DFT results

According to r²SCAN, the Ti-Rh-Cu compound Ti5Rh6Cu in Immm, No. 71 has a modulus of elasticity in shear of 65 GPa and a modulus of elasticity in tension of 176 GPa.

At the r²SCAN level, Cu2SiSe2S in Cmc2_1, No. 36 shows an E_f of -0.4 eV atom⁻¹.

According to Boltzmann equation in r2SCAN, ordered Mg0.8Cd0.2Se in I-4, No. 82 (temperature: 300) has a lattice thermal conductivity (κxx + κyy + κzz)/3 at 300 K (r2SCAN, BTE) of 7.94 W/(m K), a lowest directional κL at 300 K (r2SCAN) of 7.30 W/(m K), a lattice thermal conductivity anisotropy κ_max/κ_min at 300 K (r2SCAN) of 1.13, a mode-averaged phonon linewidth normalized by frequency at 300 K with the r2SCAN meta-GGA of 0.8 % and a Wigner coherence term as a fraction of the total lattice thermal conductivity at 300 K (r2SCAN, Boltzmann transport) of 1.18 %.

At the r2SCAN+rVV10 level, actinium aluminum selenide (Ac3AlSe6) in Cmc2_1, No. 36 shows a total magnetic moment per atom of 0.0 μB per atom.

According to DD-RSH-CAM with spin-orbit coupling, Mg4Te3S in Pmm2 has a calculated band gap Eg of 3.2 eV.

According to r2SCAN+rVV10, N2S3O in Cc has a calculated minimum direct band gap of 2.42 eV.

At the r²SCAN level, palladium silver antimonide (Pd5Ag2Sb) in I4/mmm, No. 139 shows an average interband ε2 from 800 to 2500 nm of 42.3, an average C_abs/V of a small sphere in water (λ = 700–1350 nm) of 3.9 μm² per μm³ and an average C_abs/V of a small sphere in water (λ = 400–700 nm) of 18.2 μm² per μm³.

According to Boltzmann equation in PET-MAD, on a structure that the potential relaxed and DFT didn't, copper aluminum sulfide (Cu2AlS3) in Cc, No. 9 (temperature: 300) has an average κL at 300 K (MLIP, BTE) of 10.06 W/(m K), a MLIP-BTE lattice thermal conductivity κL in the best-conducting direction at 300 K of 11.19 W/(m K), a lowest directional lattice thermal conductivity at 300 K from the Boltzmann transport equation with a machine-learning interatomic potential of 8.41 W/(m K), a ratio of κL along the most conductive direction to that along the least conductive at 300 K (Boltzmann transport, ML interatomic potential) of 1.33, a mean phonon thermal conductivity κph at 300 K for isotopically pure material (Boltzmann transport, machine-learned force field) of 10.14 W/(m K) and an average phonon linewidth-to-frequency ratio at 300 K from the Boltzmann transport equation with a machine-learned interatomic potential of 2.32 %.

According to HSE, Cu2ZnGeTe2S2 in P2_12_12, No. 18 has a calculated band gap Eg of 0.9 eV.

According to r²SCAN, titanium tin nitride (Ti2SnN) in P6_3/mmc, No. 194 has a vF (rms) of 4.58 10⁵ m/s, an ωp (E ∥ a) of 5.71 eV, a plasma frequency for light polarized along b of 5.71 eV and a plasma frequency along the c axis of 3.36 eV.

At the r2SCAN0 level, KCaBO3 in C2/c, No. 15 shows an E_f of -2.8 eV atom⁻¹.

According to HSE06, on the structure from r2SCAN, SrTi(AsO4)2 in C2/m has a HSE06 electronic dielectric constant of 3.33.

At the r2SCAN+rVV10 level, the (-113) facet of calcium titanium nitride (Ca4TiN4) in P-1, No. 2 shows a γ_surf of 1.2 J/m^2.

According to r2SCAN+U, copper manganese vanadium oxide (CuMnVO4) in Cmcm, No. 63 (remark: without LO-TO splitting) has a maximum zone-center phonon frequency (no LO-TO splitting) of 832 cm^-1.

At the r²SCAN level, the Hf-Au compound HfAu3 in Pmmn, No. 59 shows a modulus of elasticity in shear of 53 GPa and a modulus of elasticity in tension of 144 GPa.

According to r2SCAN, harmonic, KIO3 in R3c, No. 161 has a minimum optical phonon frequency at q = 0 (r2SCAN, imaginary given as negative) of 31 cm^-1, an ω_max(Γ) (r2SCAN, no LO-TO splitting) of 795 cm^-1, a r2SCAN minimum phonon frequency ω_min over cell-doubling modes (< 0 if imaginary) of 20 cm^-1, a phonon ω_min (r2SCAN, negative if imaginary, else 0) of 0 cm^-1, a maximum phonon frequency (r2SCAN) of 812 cm^-1 and an avg. phonon freq. (DFT, r2SCAN) of 282 cm^-1.

According to r²SCAN, rhombohedral Lu6MoO12 has a maximum directional lattice thermal conductivity at 300 K from the Boltzmann transport equation with r2SCAN of 3.86 W/(m K).

At the HSE level, zinc titanium fluoride (ZnTiF6) in R-3, No. 148 shows a calculated minimum direct band gap of 6.58 eV.

At the r2SCAN+U with independent particles and r2SCAN+U's gap level, calcium molybdenum oxide (Ca3Mo2O7) in Cc, No. 9 shows a spread of the absorption onset energy E_onset between polarisations of 0.14 eV, a high-frequency dielectric constant ε∞ in the independent-particle approximation of 5.38 and an optical absorption coefficient α at 589 nm of 5.15 per μm.

At the a photodiode's simulation (drift-diffusion, with HSE06's gap and carriers and r2SCAN+rVV10's spectrum) level, CaGeTe2 in Pm, No. 6 shows a bandwidth (BW) as a photodiode of 24.74 GHz, a η × f_3dB of 24.63 GHz, a saturation photocurrent density of 8759.8 A/cm² and a QE at 940 nm of 100 %.

At the r2SCAN+U level, iron titanium oxide (Fe13Ti7O30) in P1, No. 1 shows a bulk elastic modulus of 191 GPa.

According to Meep, on r2SCAN, MnCoGe4 in I4/m has a contrast for dense lines and spaces on the mask of 91.2 % and a best focus (BF) difference between two pitches on the photomask of 12.6 nm.

According to GW (G₀W₀@r2SCAN), Ca2InPN4 in P21 (start: r²SCAN) has a calculated band gap Eg of 3.2 eV.

At the HSE level, zinc tantalum oxide (Zn4Ta2O9) in P-3c1, No. 165 shows a calculated minimum direct band gap of 4.90 eV, a theoretical density of 7.73 g/cc and an energy relative to competing phases of 49 meV per atom.